DFT results

Sn3PbO4, neutral Sn vacancy (site 2 of 2) in a sheet, 32-atom cell, from the pure elements / DFT (PBEsol) / E_f: 2.8 eV
AuIn (P4/mmm, #123) / DFT (PBEsol) / formation energy per atom: -0.1 eV atom⁻¹ [experiment: AuIn (phase not stated): formation enthalpy -10.8 kcal/mol (298.15 K)]
MoSeTe (P-3m1, #164), two-dimensional structure, 5 ML / PBE+D3(BJ) / theoretical band gap: 0.4 eV
Co₂AgCu (Cm, #8) / SevenNet-0 (machine-learned potential) (remark: doubtful: it relaxed to a cell whose proportions differ from the given one's by over 8%) / mean atomic volume: 13 Å³ per atom
MgCuAs (P4/nmm, #129), Pt-for-Cu substitution, 1 out of 8 / DFT-LDA (remark: doubtful) / density of electronic states g(E) within roughly 0.4 eV on either side of the Fermi level: 0.170 states/eV per atom
SnSi₃C₄ (R3m, #160) / PET-OMAD-S (machine-learned potential) / mean atomic volume: 12 Å³ per atom
WMo₂(10-10) surface (P-3m1, #164), 3.8 Å thick layer / DFT-LDA / average nearest-neighbor distance: 2.423 Å / z_max − z_min of the slab's atomic positions: 2.187 Å / shortest interatomic distance: 2.309 Å
WMo₃(010) surface (Immm, #71), 6.7 Å thick layer / DFT-LDA / theoretical band gap: 0.0 eV